{"compound": "extra Rh atom adsorbed on the terminating Rh/Si layer of MnP-type RhSi(101)", "system": "surface atoms displaced to the lowest-energy structure found in the as-cut cell", "method": "DFT (PBEsol)", "remark": "not checked against measurements", "effective formation energy (stoichiometric bulk reference, 300 °C) [eV]": 1.23}
{"compound": "the Al adatom on Al/Sc-terminated L12 Al3Sc(111)", "system": "ideal cut", "method": "RPBE", "remark": "not checked against measurements", "effective formation energy (stoichiometric bulk reference, 300 °C) [eV]": 0.31}
{"compound": "Al atom adsorbed on Ca-terminated C15-Al2Ca(111)", "system": "surface atoms displaced to the lowest-energy structure found in the as-cut cell", "method": "DFT (PBEsol)", "remark": "not checked against measurements; this form of the face wouldn't be stable in equilibrium", "effective formation energy (stoichiometric bulk reference, 300 °C) [eV]": 1.11}
{"compound": "single aluminum atom adsorbed on the Al-terminated (111) facet of Al2Lu in the C15 structure", "system": "unreconstructed, termination with the lowest surface energy", "method": "DFT (PBEsol)", "remark": "not checked against measurements", "effective formation energy (stoichiometric bulk reference, 300 °C) [eV]": 0.91}
{"compound": "single Al vacancy on CuAl(100) (C2/m structure, Al/Cu termination)", "system": "lowest-energy termination of the ideal cut, indices refer to the β = 125° cell", "method": "DFT (r2SCAN)", "remark": "not checked against measurements; its lowest form is Al vacancy plus Cu vacancy plus Cu adatom; this ideal face wouldn't be stable in equilibrium", "effective formation energy (stoichiometric bulk reference, 300 °C) [eV]": 0.83}
{"compound": "cubic AuAl2", "space_group": "Fm-3m, No. 225", "system": "substitutional Al on the Au sublattice paired with a single Au vacancy", "method": "DFT (r2SCAN)", "remark": "this method missed its lab check on diffusion in compounds", "E_f,eff (300 °C, stoichiometric composition) [eV]": 3.58}